free-standing cubic (P-43m) HfO$_{2}$(111) slab with 5 cation layers, 2 H$_{2}$O adsorbed on each surface per 44 Å² cell by r2SCAN+rVV10 (remark: not checked against measurements; the film left that phase as it relaxed, and what it became depends on the search; sensitive to the arrangement of H) => magnitude of the vacuum-level offset between the two faces 1.16 eV
free-standing α-Al$_{2}$O$_{3}$ in the corundum structure (R-3c, (0001) slab, thickness = 8 cation layers), indexed in a 4.8 × 4.8 × 13.0 Å basis, double-sided H$_{2}$O adsorption, 1 per side per 20 Å² cell by r2SCAN on r2SCAN+rVV10 geometries (remark: not checked against measurements; sensitive to the arrangement of H) => magnitude of the vacuum-level offset between the two faces 0.01 eV
vacuum-separated Hf$_{0.5}$Zr$_{0.5}$O$_{2}$ (001) slab containing 6 cation layers and constructed from the monoclinic structure (space group P21/c), alternating Hf/Zr layers, coverage of 1 HF per 27 Å² surface cell on each side by HSE06 on r2SCAN+rVV10 geometries (remark: not checked against measurements; sensitive to the arrangement of H) => magnitude of the vacuum-level offset between the two faces 0.10 eV, shift in bulk-based ionization potential from the bare-slab value (averaged over both surfaces) 0.19 eV
6-cation-layer brookite TiO$_{2}$(001) slab in vacuum, indexed in a 9.2 × 5.4 × 5.1 Å basis, double-sided HCl adsorption, 2 per side per 50 Å² cell by LDA on r2SCAN+rVV10 geometries (remark: not checked against measurements; sensitive to the arrangement of H) => magnitude of the vacuum-level offset between the two faces 0.00 eV
(110)-cut slab of B1-MgO (Fm-3m) with 10 cationic layers and vacuum on both sides, 3 adsorbed H$_{2}$O per face in a 2×2 cell (50 Å²) by LDA on r2SCAN+rVV10 geometries (remark: not checked against measurements; sensitive to the arrangement of H) => magnitude of the vacuum-level offset between the two faces 0.14 eV
isolated slab with 6 metal-atom layers built from bulk ferroelectric Pca21 ZrO$_{2}$ in the (010) orientation, polar axis [001], H$_{2}$O-covered surfaces (4 H$_{2}$O/27 Å² each) by HSE06 on r2SCAN+rVV10 geometries (remark: not checked against measurements; some molecules are loosely bound and turn easily; sensitive to the arrangement of H) => magnitude of the vacuum-level offset between the two faces 1.53 eV, shift in bulk-based ionization potential from the bare-slab value (averaged over both surfaces) -0.60 eV
β-Ga$_{2}$O$_{3}$(010) slab in vacuum (10 cation layers, bulk space group C2/m), indexed in a 12.2 × 3.0 × 5.8 Å basis, double-sided H$_{2}$O adsorption, 7 per side per 69 Å² cell by LDA on r2SCAN+rVV10 geometries (remark: not checked against measurements; some molecules are loosely bound and turn easily; sensitive to the arrangement of H) => magnitude of the vacuum-level offset between the two faces 0.00 eV
6-cation-layer free-standing (10-10) slab of hexagonal wurtzite ZnO (P63mc), 3 adsorbed HF per face in a 2×1 cell (34 Å²) by r2SCAN+rVV10 (remark: not checked against measurements; sensitive to the arrangement of H) => magnitude of the vacuum-level offset between the two faces 0.02 eV, shift in bulk-based ionization potential from the bare-slab value (averaged over both surfaces) 0.15 eV
6-cation-layer free-standing (10-10) slab of hexagonal wurtzite GaN (P63mc), 2 adsorbed H$_{2}$O per face in a 2×1 cell (33 Å²) by r2SCAN on r2SCAN+rVV10 geometries (remark: not checked against measurements; sensitive to the arrangement of H) => magnitude of the vacuum-level offset between the two faces 0.00 eV
freestanding (110)-oriented rutile GeO$_{2}$ (P42/mnm) film 4 cation layers thick, 2 adsorbed H$_{2}$O per face in a 2×1 cell (36 Å²) by LDA on r2SCAN+rVV10 geometries (remark: not checked against measurements; sensitive to the arrangement of H) => magnitude of the vacuum-level offset between the two faces 0.00 eV